r2SCAN+rVV10 gives the band of the C-C stretch of CH3 bonded to C (mixed with the rock of CH3 bonded to C; bend of CH bonded to two C and Ru; one mode per cell) at the reacting site after the step O-H* + Ru(EtCp)(dmpd) → O-Ru(EtCp)* + Hdmpd (dmpd = 2,4-dimethylpentadienyl) on hydroxylated α-cristobalite SiO2(101) (single silanols, 4.9 OH/nm²) (1.6 nm² surface cell) (remark: the product may have lower forms) a mean length of the stretching bonds of 1.525 Å, a Cartesian force constant between the bond's two atoms (along the bond) of 18.3 eV/Å² and a share of the named motion in the band of 27 %. r2SCAN+rVV10 gives the band of the C-H stretch of CH3 bonded to C (mixed with the C-H stretch of CH2 bonded to C and N; the 2nd highest in wavenumber of 3 such; one mode per cell) at the reacting site after the step Hf(NEtMe)4 → Hf(NEtMe)3* + NEtMe* on bare (0001) facet of β-phase Si3N4 (1.5 nm² surface cell) (remark: the product may have lower forms) a mean length of the stretching bonds of 1.100 Å, a Cartesian force constant between the bond's two atoms (along the bond) of 27.9 eV/Å² and a share of the named motion in the band of 54 %. rev-vdW-DF2 predicts that the band of the Si-H stretch of SiH bonded to three Si (9 modes per cell) on Si(111):H with one H on every atop site (1.2 nm² surface cell) has a mean length of the stretching bonds of 1.508 Å. r2SCAN+rVV10 predicts that the band of the Mo-N stretch of NH bonded to Al and Mo (mixed with the Al-N stretch of NH bonded to Al and Mo; bend of NH bonded to Al and Mo; one mode per cell) at the reacting site after the step N-H* + MoO2Cl2 → N-MoO2Cl* + HCl on AlN(10-10) slab with a single H adsorbed on every top-layer N and a single NH2 on every top-layer Al (0.9 nm² surface cell) (remark: the product may have lower forms) has a mean length of the stretching bonds of 1.934 Å, a Cartesian force constant between the bond's two atoms (along the bond) of 18.0 eV/Å² and a share of the named motion in the band of 32 %. r2SCAN+rVV10 gives the band of the symmetric C-H stretch of CH3 bonded to C (3 modes per cell) at the reacting site after the step O-H* + Hf(NEtMe)4 → O-Hf(NEtMe)3* + HNEtMe on Ge(100)-(2×1), with one OH and one H on each dimer, and every OH on the same side of the row (1.3 nm² cell) (remark: the product may have lower forms) a mean length of the stretching bonds of 1.095 Å and a Cartesian force constant between the bond's two atoms (along the bond) of 29.4 eV/Å².